First-principles data

cubic diamond (carbon), beryllium-vacancy complex, charge -1, spin 1/2, about Cs symmetry, nucleus: C with 4 C at 1.51 to 1.55 Å, 1.51 Å from the atom with the most spin | r2SCAN on HSE06 geometries (remark: in a test radical the isotropic part was over 25% off the all-electron value) | isotropic ¹³C hyperfine coupling constant -17.9 MHz | ¹³C anisotropic hyperfine parameter b (A∥ = a + 2b) 1.04 MHz
non-crystalline In-Ga oxide of metal composition In:Ga = 2:1, O atom (bonded to 2 In and 1 Ga; 3.06 Å from the defect) at an O vacancy holding one H (charge -1; as H on metal; the missing O was bonded to 2 In and 1 Ga; nearest metals Ga at 1.9 Å, In at 2.1 Å, In at 2.3 Å, In at 3.2 Å and Ga at 3.3 Å) | r2SCAN (remark: such values missed their lab check; a learned potential made the glass; metals trap two of the electrons, and in HSE06 such forms are almost never as stable as charge +1) | ¹⁷O C_Q 3.97 MHz | quadrupolar asymmetry parameter η_Q 0.28
Si40O70 model of amorphous SiOₓ with x = 1.75, one He atom | rev-vdW-DF2 on r2SCAN+rVV10 geometries (remark: not checked against measurements; the glass is a bond-switching model; in some cells a structure isn't fully relaxed) | median lowest-site insertion energy E_ins (5 cells, free-gas reference, negative = bound) -0.06 eV
α-cristobalite SiO2(101) slab bearing 4.9 single silanols (≡Si-OH) per square nanometer of surface, band of the Hf-C stretch of CH bonded to two C and Hf (mixed with the skeletal bend at CH bonded to two C and Hf; 2 modes per cell) at the reacting site after the step O-H* + HfCp2Me2 → O-Hf(C5H5)2Me* + CH4, computational cell 1.6 nm² in area | rev-vdW-DF2 (remark: such values missed their lab check in r2SCAN+rVV10; the product may have lower forms; less sure, as it couples to atoms that were held) | mean harmonic wavenumber weighted by IR intensity 292 cm^-1
SiH3N(CH3)2 adsorbate on the Si-terminated (111) surface of CoSi2 precovered with 4.0 C₅H₅ per nm², slab area 1.49 × 10⁻¹⁴ cm² per cell | r2SCAN+rVV10//rev-vdW-DF2 (remark: the same calculation in rev-vdW-DF2 missed its lab check on clean surfaces; an adsorbed state may be short-lived; the layer has a lower arrangement that the search missed) | chemisorption or physisorption energy (negative if bound) -0.55 eV
cubic Y2O3 (Ia-3), Be migration by the vacancy mechanism, path: the lowest for long-range travel, on Y's site, paired with a vacancy of Y, charge -4 | PBEsol (remark: the pair may not be bound; a rival form or path lies close; not checked against measurements) | pressure derivative of the migration barrier, dE_m/dP 2.5 Å³ | lowest slope of migration energy vs. tensile biaxial strain in the (001) plane among hop orientations -152 meV/% | maximum ∂E_m/∂ε_biax over orientations, (001) plane, tensile strain positive 94 meV/% | smallest signed change in migration barrier per unit tensile strain over all orientations, uniaxial stress along [110] -106 meV/% | highest change in migration barrier per unit tensile strain over all orientations, uniaxial stress along [110] 51 meV/%
polar orthorhombic (Pca21) ZrO2 with Ce on 12.5% of the cation sites, with the dopants filling adjacent cation planes in turn, normal to the polar phase's a axis, stress-free, Zr28Ce4O64 cell | r2SCAN+rVV10 | density 6.167 g/cm^3 | effective IR-active phonon frequency 289 cm^-1
4H-carborundum (No. 186), defect pair of a silicon antisite on the carbon site and a fluorine interstitial defect, at a hexagonal (h) C lattice site, total spin moment 0 μB in the +1 charge state and 1 μB in the 0 charge state, a metastable rather than ground state in the +1 charge state | HSE06 (remark: one charge is never the lowest (negative U); the carrier changes its orbital on the way; one vibration describes it poorly; such barriers missed their lab check, and real ones can be far lower) | height of the crossing point above the initial-state minimum in the configuration coordinate diagram, hole capture at q = 0 0.19 eV
amorphous In-Ga-Zn oxide (In:Ga:Zn = 2:1:2), O atom (of a hydroxyl; neighbours In at 2.06 Å (which has 6 O), In at 2.12 Å (6 O); H at 0.999 Å; 1.0 Å from the defect) at interstitial H (charge -1; as a hydroxyl; nearest metals Zn at 2.6 Å, In at 2.6 Å, In at 2.9 Å, In at 2.9 Å and In at 3.0 Å) | r2SCAN ΔSCF (remark: a learned potential made the glass; it may ionize in a larger cell; metals trap two of the electrons, and in HSE06 such forms are almost never as stable as charge +1; without the cell's charged background, about 0.2 eV higher per unit of positive charge) | O 1s core-level binding energy shift relative to the O average in the defect-free film 0.12 eV
(Ca, Sn) co-doped layered hexagonal GaN with 8.33% Ca and 8.33% Sn on the cation sites, layers held flat, zero stress, one Ga40Ca4Sn4N48 special quasirandom structure (SQS) | r2SCAN+rVV10 (remark: not checked against measurements) | ΔE vs. wurtzite (B4) 388.9 meV per formula unit
conversion of the ring species cyclo[C(CH2CH3)CH2CH2CH2CH2]* to cyclo[C(CH2CH3)CH2CH2CH2CH]* with release of H* onto Ir(100) | harmonic transition-state theory on rev-vdW-DF2 (remark: this method missed its lab check on barriers) | lg(k_fwd/s⁻¹) at 200 °C 11.4 | lg(k_fwd/s⁻¹) at 300 °C 11.7 | lg(k_fwd/s⁻¹) at 400 °C 11.9 | 300 °C reverse rate constant per site at unit coverages, log10(k/s⁻¹) 4.3
Zn2SnO4 (P4122) with 6.25% of the Sn atoms replaced by Ta (7.7×10²⁰ cm⁻³), neutral dopants in a periodic supercell, undoped r2SCAN lattice parameters, without SOC | TASK on r2SCAN geometries (remark: not checked against measurements) | ΔE_V on doping (host-core aligned) -0.032 eV | fraction of spectral weight preserved at the valence band edge 96 % | Ta character of the VBM 0.0 % | energy shift of the bottom of the conduction band on doping, with the cores of the host atoms lined up 0.019 eV | unfolded spectral weight of the conduction band minimum 98 % | Ta contribution to the conduction band minimum 0.5 %
the reaction SiH3Cl* → SiH3* + Cl* on Si-terminated tetragonal WSi2(112) precovered with 16.9 F per nm², 1.24 nm² cell | optB88-vdW//rev-vdW-DF2 (remark: the same calculation in rev-vdW-DF2 missed its lab check on clean surfaces' barriers; the layer has a lower arrangement that the search missed; the surface itself rearranges; the layer rearranges into a higher form than its reference, and a lower one may exist; may include a further rebuilding of the surface) | transition-state energy relative to the gas-phase reactant 3.68 eV
reaction Cr(CO)5(NH3)(g) + e⁻ → Cr(CO)5⁻(g) + NH3(g) | B2GP-PLYP-D3(BJ)//ωB97X-D3(BJ) (remark: not checked against measurements; spin-contaminated) | thermochemical threshold E_th(0 K) -0.38 eV
protolytic elimination of HCl from WCl5 + CH3CH2OH to form W(CH3CH2O)Cl4 in the gas phase | transition-state theory with Eckart tunneling on r2SCAN-D4//ωB97X-D3(BJ) (remark: the same calculation in ωB97M-V missed its lab check on rates; overstated, as the saddle lies below the reactants; strong spin-orbit coupling is left out) | log₁₀ of the rate coefficient in cm³ molecule⁻¹ s⁻¹ at 100 °C in the high-pressure limit -11.4 | log₁₀ of the rate coefficient in cm³ molecule⁻¹ s⁻¹ at 200 °C in the high-pressure limit -12.1 | log₁₀ of the rate coefficient in cm³ molecule⁻¹ s⁻¹ at 300 °C in the high-pressure limit -12.4 | log₁₀ of the rate coefficient in cm³ molecule⁻¹ s⁻¹ at 400 °C in the high-pressure limit -12.7
initially clean Rh(100) after adsorption of 20.9 Cl atoms per nm², removal of one surface atom as RhCl3(g), periodic surface cell, 1.15 nm² in area | RPBE//r2SCAN+rVV10 (remark: not checked against measurements; a rebuilt layer, which a real surface needn't reach; an upper bound; r2SCAN+rVV10's magnetism here may be an artefact) | E_rem, lowest value among the sites found, any ligands sourced from the surface 1.46 eV
reaction SiH3N(CH3)2* → N(CH3)2* + SiH3* on Ni/Si-terminated NiSi(111) precovered with 1.7 CH2CHCH2 per nm², slab area 1.16 × 10⁻¹⁴ cm² per cell | rev-vdW-DF2 (remark: this method missed its lab check on clean surfaces' barriers) | transition-state energy relative to the gas-phase reactant -0.73 eV
reactant complex of the gas-phase reaction Hf(CH3O)3Cp + SiH(OSiH3)3 → HfH(CH3O)2Cp + Si(OCH3)(OSiH3)3, singlet; second reactant: a molecular model of a hydride; surface modeled: silica | PBE0-D3(BJ)//ωB97X-D3(BJ) (remark: not checked against measurements) | 298 K enthalpy referenced to the isolated reactants -57.5 kJ/mol
[Y(SO4)2(H2O)7]⁻(aq), capped square antiprismatic, singlet, ligand bound by 2 sulfuryl O; ligand, in any protonation state: sulfate | B3LYP-D4/C-PCM with no outer waters | shortest bond length from Y to the ligand's sulfuryl O 2.356 Å | longest bond length from Y to the ligand's sulfuryl O 2.482 Å | shortest Y–O_w bond distance 2.377 Å | longest Y–water bond distance 2.514 Å
orthorhombic scandium monosilicide (ScSi) (No. 63), chemical (antisite) disorder, direction-averaged, atomic motion neglected, long-range order 0.75, ordered limit 1, random limit 0 | r2SCAN + Kubo-Greenwood on PBEsol geometries (remark: not checked against measurements; the lattice partly rebuilt itself on relaxing; a cell changed shape, which a film might not allow; not fully relaxed) | electrical resistivity in the T → 0 limit 202 uOhm cm
exchange reaction RhCl(PF3)2(g) + SiH(CH3)3(g) → RhH(PF3)2(g) + SiCl(CH3)3(g) | ωB97X-D3(BJ) | distance between the newly bonded Rh and H atoms in the first product 1.63 Å | MBO(Rh–H) for the new bond in the first product 0.71 | Rh Hirshfeld charge (first product) 0.07 e | length of the newly formed Si–Cl bond in the second product 2.08 Å | BO_Mayer(Si–Cl) of the new bond in product 2 1.09 | Hirshfeld charge on Si in the second product 0.39 e
hydroxylated monoclinic HfO2(001), with 7.6 bridging OH per nm², band of the Hf-Cl stretch of Cl bonded to Hf (one mode per cell) at the reacting site after the step O-H* + O-HfCl3* → (O)2HfCl2* + HCl (earlier: HfCl4 binds at O-H and loses Cl as HCl; one surface proton had also moved), 1.1 nm² cell | PBEsol (remark: not checked against measurements; the product may have lower forms; less sure, as it couples to atoms that were held) | IR intensity per cell with the field normal to the surface 14 km/mol
H2O adsorbed on Ru(0001) precovered with 11.8 F per nm², 1.02 nm² cell | RPBE//rev-vdW-DF2 (remark: the same calculation in rev-vdW-DF2 missed its lab check on clean surfaces) | chemisorption or physisorption energy (negative if bound) -0.82 eV | adsorption energy relative to that on the clean surface (positive = destabilized) -0.65 eV
gaseous Hf(MeCp)2Me(OMe), name: methoxo(methyl)bis(methylcyclopentadienyl)hafnium | binary-encounter-Bethe (BEB) theory on G0W0 levels//ωB97X-D3(BJ) (remark: not checked against measurements) | total ionisation cross section σ_ion for 10 eV electrons 1.29 Å² | total ionisation cross section σ_ion for 12 eV electrons 3.48 Å² | total ionisation cross section σ_ion for 15 eV electrons 8.24 Å² | total ionisation cross section σ_ion for 20 eV electrons 17.8 Å² | total ionisation cross section σ_ion for 30 eV electrons 31.3 Å² | total ionisation cross section σ_ion for 50 eV electrons 41.8 Å²
amorphous In-Ga-Zn oxide (In:Ga:Zn = 4:1:1), Zn atom (bonded to 4 O; 3.11 Å from the defect) at an O vacancy (charge 0; the missing O was bonded to 2 In and 1 Ga; nearest metals In at 1.3 Å, In at 1.9 Å, Ga at 2.6 Å, Zn at 3.1 Å and In at 3.9 Å) | r2SCAN (remark: not checked against measurements; a learned potential made the glass; with the core hole its sign may differ) | Zn 1s binding energy shift in the initial-state approximation, relative to the Zn mean in the pristine film -0.18 eV | initial-state chemical shift of the Zn 1s XPS binding energy from the same atom's defect-free value 0.01 eV
gas-phase dissociative electron attachment e⁻ + Ge(NH2)(dmamp) → Ge(NH2) + dmamp⁻, dmamp: 1-dimethylamino-2-methyl-2-propoxo | ωB97M-V//ωB97X-D3(BJ) (remark: not checked against measurements) | thermochemical threshold E_th(0 K) 2.19 eV
InGaZnO4 (P2/m), Ga on Zn's site next to Zn on Ga's site, with its cations ordered, net spin 1 μB at charge +1 and 0 μB at charge 0, in a metastable form at charge 0 | DD-r2SCAN (remark: the carrier changes its orbital on the way; such barriers missed their lab check, and real ones can be far lower) | electron capture barrier E_b (classical, CCD, initial charge state q = +1) 0.74 eV | non-radiative electron-capture barrier by Marcus theory, starting from charge state +1 1.10 eV | Marcus barrier height for hole trapping at the defect with charge 0 0.00 eV
K occupying Au lattice sites at the Σ7 (321)[-111] symmetric tilt grain boundary in fcc Au, one K atom per 0.32 nm² of GB area, tension normal to the GB at 0 K, lateral lattice parameters fixed, 44-site bicrystal, minimum width 5.1 Å, GB spacing 12 Å | r2SCAN (remark: a rearranged structure's, as it gave way in part first, so it may depend much on the loading steps) | average lateral stress at the peak of the normal stress, tension taken as positive 5.4 GPa | tangential stress on the boundary plane at the peak normal stress 0.0 GPa
reaction Ti(CH3)Cp2* → TiCp2* + CH3* on N/Ti-terminated TiN(100) | RPBE//rev-vdW-DF2 (remark: this method puts whole depositions too far uphill) | energy change of the surface reaction, each species adsorbed on its own 0.32 eV
cubic BAs (F-43m), interstitial Cu, charge +1 | HSE06 (partly with r2SCAN force constants) + T-matrix (remark: not checked against measurements) | frequency of the lowest phonon-scattering resonance, sharp or broad, determined from scattering phase shifts 3.5 THz
clean Co(0001), band of the symmetric Mo-F stretch of F bonded to two Co and Mo (mixed with the symmetric Co-F stretch of F bonded to two Co and Mo; one mode per cell) at the reacting site after the step MoF6 → MoF5* + F*, computational cell 0.8 nm² in area | r2SCAN+rVV10 (remark: such values missed their lab check in r2SCAN+rVV10; the product may have lower forms) | vibrational frequency in the harmonic approximation 308 cm^-1
amorphous HfO2/amorphous SiO2 stack sandwiched between TiN(001) electrodes with 1.7 additional oxygen atoms/nm², Si atom (bonded to 3 O at 1.64 to 1.65 Å and 1 N at 1.67 Å; bonded to the added N; 3.6 Å into the amorphous SiO2 from the electrode's outer plane) at N on O's site (2.1 Å into the amorphous SiO2 from the electrode's outer plane) in a stack | PBEsol ΔSCF on r2SCAN geometries (remark: atoms' shifts narrowly missed their lab check; one small model of the interface; the stack has a lower, rebuilt form; the oxide's binding energies are probably too high) | Si 2p CEBE (zero at E_F, scale calibrated to one measured line) 101.83 eV